First-principles data

According to PBEsol, Ga₂Al₂PAs₃ in Pmm2 has a volume of 22.1 Å³ per atom.
At the PET-OMat-S (machine-learned potential) level, Nb₃SnC in Cmcm shows a volume of 16.5 Å³ per atom.
At the MS-B86bl level, B1 MgSe shows a volume of 20.9 Å³ per atom.
According to PBEsol, Sc₅Co₂ in C2/c has a volume of 19.0 Å³ per atom.
At the PBEsol level, Ba₂ZnSn in Fm3̄m shows a volume of 34.8 Å³ per atom.
According to PBEsol, Rh6Al2B in Fm-3m has a volume of 13.1 Å³ per atom.
At the WC level, YBiO₃ in R3̄ shows a volume of 15.4 Å³ per atom.
At the HSE06 level, ErAu2Sn in I4/mmm shows a volume of 21.2 Å³ per atom.
According to PET-OMAD-S (machine-learned potential), NbGa in I4₁/amd has a volume of 16.3 Å³ per atom.
According to r2SCAN+D3(BJ), ZrSnSSe₃ in Pmn2₁ has a volume of 25.6 Å³ per atom.
According to r2SCAN, HgZnS₂ in Cm has a volume of 22.5 Å³ per atom.
According to PET-MAD-S 1.6 (machine-learned potential), Ag₄CuAuN₂Te₈ in P4̄ has a volume of 26.3 Å³ per atom.
At the PBEsol level, ScAu₈Ag₂ in C2/m shows a volume of 17.1 Å³ per atom.
According to PBEsol, Na₂SnGeF₄Br₂ in Pm has a volume of 19.6 Å³ per atom.
At the r2SCAN level, Zr₄Au₄AlGa₃ in P4̄3m shows a volume of 20.6 Å³ per atom.
According to vdW-DF3-opt2, Li₂BeGeSe₄ in I4̄ has a volume of 21.3 Å³ per atom.